DFT results

HSE06-D3(BJ)//r2SCAN+rVV10 predicts that the reaction N-[C6H12BO2]* + MoO2Cl2 → N-MoOCl2(O[C6H12BO2])* at a full inhibitor layer of pinacolborane (bound by HBpin + H* → BC6H12O2* + H2; 1.7 per nm²), less one molecule per cell, on amorphous Si3N4 with 4.3 NH2 and 4.3 NH per nm² (1.16 nm² cell) (remark: not checked against measurements; its edge-sharing tetrahedra may be unusually reactive; one patch of a glass that a learned potential made; the slab has a lower form) has an energy of the transition state with respect to the separated reactants of 0.76 eV, an activation energy Ea referenced to the adsorbed state of 2.46 eV and an energy change of reaction from isolated reactants to adsorbed products of -1.27 eV.
HSE06 on r2SCAN geometries predicts that an O atom (bonded to 2 Ga and 1 Zn; 3.50 Å from the defect) at an O vacancy (charge +2; the missing O was bonded to 3 In and 1 Ga; nearest metals Ga at 2.1 Å, In at 2.3 Å, In at 2.6 Å, In at 2.6 Å and Ga at 3.3 Å) in low-density a-InGaZnO4 (ρ = 5.53 g/cm³) (remark: such values missed their lab check; a learned potential made the glass; includes a lasting rearrangement of the glass) has a nuclear quadrupole coupling constant C_Q of ¹⁷O of 6.47 MHz.
ωB97M-V//r2SCAN+rVV10 gives the reaction O-H* + Mo(cht)(CO)3 → O-Mo(CO)3(cht·H)* (Mo(cht)(CO)3 = tricarbonyl(cycloheptatriene)molybdenum) at a full inhibitor layer of bis(dimethylamino)dimethylsilane (bound by SiMe2(NMe2)2 + H* → SiC4H12N* + C2H7N; 2.1 per nm²), less one molecule per cell, on a-SiO2 slab with 4.1 surface OH per nm² (1.45 nm² of surface per supercell) (remark: not checked against measurements; one patch of a glass that a learned potential made; the reference layer relaxed to a lower form; the slab has a lower form) an energy change of reaction from isolated reactants to adsorbed products of -0.44 eV.
PBEsol on r2SCAN+rVV10 geometries predicts that an O vacancy at the 180° domain wall on (010) in polar orthorhombic (Pca2₁) HfO2 (tetragonal order retained and polar layers in registry across the DW, defect charge 0, site (0.25, 0.25, 0.25) of the nonpolar reference cell, O site coordination 4, 1 defect/53 Å² of DW) (remark: not checked against measurements) has a binding energy between defect and domain wall, Eb > 0 for attraction of -0.002 eV and an absolute energy difference between the two domains of 0.001 eV.